Simulation summary

MACE-MPA-0 (machine-learned potential) predicts that YAlSi2 (yttrium aluminum silicide) (P-3m1, trigonal) has a bulk modulus of 85 GPa. PBEsol predicts that a neutral In vacancy in BiInF6 (R-3) (32-atom cell) has a net spin moment of the cell of 3 μB and a largest spin moment on one atom of 0.276 μB. r2SCAN gives face-centered cubic platinum a lattice constant a of 3.944 Å, a density of 21.13 g/cm³, a mean distance to the nearest neighbour of 2.788 Å and a mean distance from Pt to its 12 nearest neighbours of 2.788 Å. As measured, it has a = 3.916 Å (fcc) and a density of 21.45 g/cm³ (native platinum). MACE-MPA-0 (machine-learned potential) predicts that MgCd2S2Se (Cm) has a volume of 26.5 Å³/atom. r2SCAN+rVV10 predicts that a Heusler MnPd2Sn(110) slab (slab thickness = 6.7 Å) has a surface energy of 1.36 J/m2. HSE06 gives Ru substituting for Sb in In4N2PSb (Amm2) (1 in 4) a density of states within about 0.4 eV of the Fermi level of 0.113 states/eV per atom. GAM predicts that a sheet of HfSTe has a work function of 4.76 eV. HSE06 gives a neutral O vacancy (site 4 of 7) in Mg2Zn5O7 (Cm) (28-atom cell, from the pure elements) a formation energy of 4.47 eV. PBEsol+DMFT predicts that a (010)-oriented surface of iron(II) diphosphate (Fe2P2O7) (C2/m, monoclinic) (slab thickness = 8.0 Å) has a largest lasting moment of a d shell in the paramagnet of 3.880 μB and a largest instantaneous moment of a d shell of 3.896 μB. r2SCAN gives W3GaAl3Ge2 (tungsten gallium aluminum germanide) (C2, monoclinic) a density of states within about 0.2 eV of the Fermi level of 0.289 states/eV per atom. SOGGA11 gives a Mo dopant on a Nb site (Mo_{Nb}) in Cu3Nb2O8 (copper niobium oxide) (P-1, triclinic) (site fraction 1/4) (remark: not the ground state; doubtful: it includes the strain energy of another functional's geometry) a substitution energy of 1.91 eV. LDA gives a Zr dopant on a Ti site (Zr_{Ti}) in PoTi (P63/mmc, hexagonal) (site fraction 1/18) (remark: doubtful: it includes the strain energy of another functional's geometry) a substitution energy of -0.43 eV.